{"formula": "monoclinic PtCu5", "sg": "C2/m", "case": "(100) facet, d_slab = 15.7 Å", "xc": "AM05", "vacuum work function [eV]": 4.36}
{"formula": "Ga6P3As2Sb", "sg": "P3m1", "case": "S substituting for As (site 1 of 2), 1 in 6", "xc": "PBE", "calculated HOMO-LUMO gap [eV]": 0.000, "calculated largest Eg near the Fermi energy [eV]": 0.298}
{"formula": "monoclinic Pb6SSe5", "sg": "C2/m", "xc": "PBE", "formation energy from the elements [eV per atom]": -0.56}
{"formula": "rock-salt NaF", "sg": "Fm-3m", "xc": "rev-vdW-DF2", "shear modulus (VRH average) [GPa]": 32.27, "E_VRH [GPa]": 77.19, "elastic stiffness constant C11 [GPa]": 102.5, "elastic stiffness constant C12 [GPa]": 12.24, "elastic stiffness constant C44 [GPa]": 25.72, "Poisson's ratio (Hill)": 0.196, "lab value": "shear modulus 31 GPa (rocksalt), Young's modulus 79.01 GPa (single crystal), C11 97.1 GPa (villiaumite, single crystal, 298 K), C12 23.8 GPa (cubic, single crystal), C44 28.22 GPa (NaCl type, single crystal, 300 K, adiabatic), Poisson's ratio 0.24 (cubic, polycrystal, 293 K)"}
{"formula": "BiSbTe3", "case": "Bi-site Si in a sheet, x_Si = 25%", "xc": "PBE", "vacuum work function [eV]": 4.95}
{"formula": "monoclinic IrPtSi2", "sg": "P2_1/m", "xc": "PBE", "unit-cell edge length a [angstrom]": 5.473, "lattice parameter b [angstrom]": 3.580, "c [angstrom]": 6.095, "D_calc [g/cm³]": 12.34, "mean distance to the closest neighbouring atom [angstrom]": 2.423, "β angle of the conventional unit cell [°]": 90.65}
{"formula": "trigonal ScGa3Al2N6", "sg": "P3m1", "case": "neutral Sc-on-Al antisite (site 2 of 2), periodic cell with 36 atoms", "xc": "LDA", "mean outward NN displacement Δr around the defect [angstrom]": 0.143, "maximum host-atom displacement [angstrom]": 0.163}
{"formula": "cubic Li3Au", "sg": "Fm-3m", "case": "(110) facet, d_slab = 13.2 Å", "xc": "rSCAN", "remark": "doubtful: it includes the strain energy of another functional's geometry", "surface energy γ [J/m2]": 0.62}
{"formula": "tetragonal ordered HfSn0.5Si0.5O4", "sg": "I-4m2", "case": "Sn-site Bi, 1 out of 4", "xc": "PBE", "calculated largest Eg near the Fermi energy [eV]": 2.118, "calculated HOMO-LUMO gap [eV]": 0.402}
{"formula": "hexagonal Ti3Pb", "sg": "P6_3/mmc", "case": "(0001) facet, d_slab = 4.7 Å", "xc": "PBE", "vacuum work function [eV]": 4.20}
{"formula": "NiPd", "sg": "R-3m", "xc": "PBE", "net magnetic moment μ [μB/atom]": 0.51}
{"formula": "BaHfSe6", "case": "sheet", "xc": "PBE", "remark": "doubtful", "density of states within about 0.4 eV of the Fermi energy [states/eV per atom]": 0.408}